Calculated properties

| Formula | Symmetry | System | Theory | Remark | Result | lab value |
|---|---|---|---|---|---|---|
| monoclinic BiAs3Te6 | P2_1/m | - | r2SCAN | - | hole conductivity effective mass (directional harmonic mean) 0.425 m0 | - |
| monoclinic IrAuS4 | P2/m | (001)-plane biaxial strain: +0.75% | TASK | doubtful | hole conductivity effective mass (directional harmonic mean) 0.638 m0 | - |
| monoclinic C16H6Cl2N4 | P2_1/c | under 2 GPa pressure | r2SCAN | - | hole conductivity effective mass (directional harmonic mean) 2.176 m0 | - |
| monoclinic Cd5SnS5Se | Cm | - | GLLB-SC | doubtful | hole conductivity effective mass (directional harmonic mean) 1.760 m0 | - |
| tetragonal PbHg4Te5 | I-4m2 | - | AM05 | - | hole conductivity effective mass (directional harmonic mean) 0.153 m0 | - |
| tetragonal CuPS3 | P4_2/mnm | - | GAM | - | hole conductivity effective mass (directional harmonic mean) 1.534 m0 | - |
| monoclinic Ca5BiPO2 | Cm | - | mBEEF | - | hole conductivity effective mass (directional harmonic mean) 0.585 m0 | - |
| monoclinic Pb2MgZnS4 | Pm | - | PBEsol | doubtful | hole conductivity effective mass (directional harmonic mean) 0.773 m0 | - |
| wurtzite ZnSe | P63mc | - | optB88-vdW | - | hole conductivity effective mass (directional harmonic mean) 0.243 m0 | ZnSe (zincblende, F-43m): hole mass 0.6 m_e |
| trigonal WMoAs2Br2 | P3m1 | (0001)-plane biaxial strain: +1% | vdW-DF | - | hole conductivity effective mass (directional harmonic mean) 7.135 m0 | - |
| orthorhombic O | Pnnm | - | r²SCAN+D3(BJ) | doubtful | hole conductivity effective mass (directional harmonic mean) 4.385 m0 | - |
| hexagonal Ba3As2P | P-62m | - | rMS-RPBEl | - | hole conductivity effective mass (directional harmonic mean) 0.836 m0 | - |
| cubic CaSiCl6 | Fm-3m | - | TASK | doubtful | hole conductivity effective mass (directional harmonic mean) 1.918 m0 | - |
| InAl3P3Sb | Pmm2 | +2% uniaxial strain along [001] | rSCAN | doubtful | hole conductivity effective mass (directional harmonic mean) 0.385 m0 | - |
| triclinic C6H8B2O4 | P-1 | +2.4% (010) biaxial strain, out-of-plane dimension fixed | HSE06+D3 | doubtful | hole conductivity effective mass (directional harmonic mean) 1.739 m0 | - |
| Pb2HgS2Br2 | C2/m | - | rev-vdW-DF2 | doubtful | hole conductivity effective mass (directional harmonic mean) 1.132 m0 | - |
| tetragonal CSe2 | P4_2/mnm | - | r2SCAN | doubtful | hole conductivity effective mass (directional harmonic mean) 1.001 m0 | - |
| Au2AlGaSe4 | I222 | - | BEEF-vdW | doubtful: it relaxed to a cell whose proportions differ from the given one's by over 8% | hole conductivity effective mass (directional harmonic mean) 0.403 m0 | - |
| triclinic C28H30O2S2 | P-1 | under 4 GPa pressure | LDA | - | hole conductivity effective mass (directional harmonic mean) 1.575 m0 | - |
| monoclinic Cd4S3Se | Pm | - | r2SCAN | - | hole conductivity effective mass (directional harmonic mean) 0.380 m0 | - |
| tetragonal RbKCu2C4 | P-4m2 | under 4 GPa pressure | r2SCAN | - | hole conductivity effective mass (directional harmonic mean) 3.267 m0 | - |
| C16H4F6P2Se2 | P-1 | - | LDA | - | hole conductivity effective mass (directional harmonic mean) 2.637 m0 | - |
| rhombohedral CsIF6 | R-3m | - | LDA | - | hole conductivity effective mass (directional harmonic mean) 3.680 m0 | - |
| orthorhombic K4Li2AlGaP4 | I222 | (001)-plane biaxial strain: +0.75% | PBEsol | doubtful | hole conductivity effective mass (directional harmonic mean) 1.580 m0 | - |
| monoclinic CdGeBr4 | C2/m | - | rev-vdW-DF2 | doubtful | hole conductivity effective mass (directional harmonic mean) 1.274 m0 | - |
| rhombohedral Al4SnSe8 | R3m | - | r2SCAN | doubtful: the gap is so narrow that the bands may be inverted | hole conductivity effective mass (directional harmonic mean) 0.663 m0 | - |
| triclinic In2SnS5 | P1 | - | PBEsol+D3 | - | hole conductivity effective mass (directional harmonic mean) 0.918 m0 | - |
| trigonal CaMn2O8 | P-3m1 | - | r²SCAN+D3(BJ) | doubtful | hole conductivity effective mass (directional harmonic mean) 2.862 m0 | - |
| cubic Cs2KYBr6 | Fm-3m | +3.6% (001) biaxial strain, out-of-plane dimension fixed | HSE06 | doubtful | hole conductivity effective mass (directional harmonic mean) 2.132 m0 | - |
| ScGa3Al3N7 | Cm | -1.5% uniaxial strain along [010] | PBEsol | - | hole conductivity effective mass (directional harmonic mean) 1.013 m0; E(ε) − E(0) 2.271 meV/atom; axial stress under uniaxial loading (tensile positive) -4.197 GPa | - |
| orthorhombic C2N2S2Se | Pnma | under 1 GPa pressure | r²SCAN+D4+SOC | - | hole conductivity effective mass (directional harmonic mean) 1.951 m0 | - |
| triclinic C2H7N3Se2 | P-1 | - | LDA | doubtful | hole conductivity effective mass (directional harmonic mean) 2.609 m0 | - |